- monoclinic zirconium dioxide (P2$_{1}$/c, monoclinic), substitutional Mg impurity at the Zr site neighboring a substitutional Ti impurity at the Zr site, charge -1, spin 1/2, about C1 symmetry, nucleus: Zr with 7 O at 2.06 to 2.26 Å, 2.26 Å from the atom with the most spin: r2SCAN on HSE06 geometries (remark: this charge is never the stable one; the isotropic part is numerically unsure by about 3 MHz; the isotropic part lacks core polarization; in a test radical the isotropic part was over 25% off the all-electron value) isotropic ⁹¹Zr HFCC 9.86 MHz
- HfZrO$_{4}$ (HZO) (Pc, monoclinic), substitutional W impurity at the Hf site neighboring a vacant Hf site, polar orthorhombic phase, Hf and Zr in alternate (001) planes, charge -1, spin 1/2, about C1 symmetry, nucleus: Zr with 7 O at 2.03 to 2.30 Å, 4.17 Å from the atom with the most spin: r2SCAN on HSE06 geometries (remark: this charge is never the stable one; the isotropic part is numerically unsure by about 3 MHz; the isotropic part lacks core polarization; in a test radical the isotropic part was over 25% off the all-electron value) isotropic ⁹¹Zr HFCC -15.6 MHz
- ZrSiO4 (I41/amd), La on Zr's site next to N on O's site, charge +1, spin 1/2, about C1 symmetry, nucleus: Zr with 7 O at 2.04 to 2.50 Å and 1 N at 2.26 Å, 2.26 Å from the atom with the most spin: r2SCAN on HSE06 geometries (remark: a lower, rearranged state exists; the isotropic part is numerically unsure by about 3 MHz; the isotropic part lacks core polarization; in a test radical the isotropic part was over 25% off the all-electron value) isotropic ⁹¹Zr HFCC 8.28 MHz
- corundum (aluminum oxide), substitutional N impurity at the O site neighboring a substitutional Zr impurity at the Al site, charge +1, spin 1/2, about C1 symmetry, nucleus: Zr with 5 O at 1.97 to 2.17 Å and 1 N at 2.18 Å, part of the defect, 2.18 Å from the atom with the most spin: PBEsol on HSE06 geometries (remark: the isotropic part is numerically unsure by about 3 MHz; the isotropic part lacks core polarization) isotropic ⁹¹Zr HFCC -36.7 MHz
- MgO (magnesium oxide), substitutional Zr impurity at the Mg site, charge +1, spin 1/2, about D4h symmetry, nucleus: Zr with 6 O at 2.10 to 2.18 Å, part of the defect and with the most spin: DD-PBE0 on HSE06 geometries (remark: hardly checked against measurements for such a metal; much of the isotropic part may be the PAW potential's error; the isotropic part is numerically unsure by about 3 MHz; the orbital term is left out, and may be large; the isotropic part lacks core polarization) isotropic ⁹¹Zr HFCC 171 MHz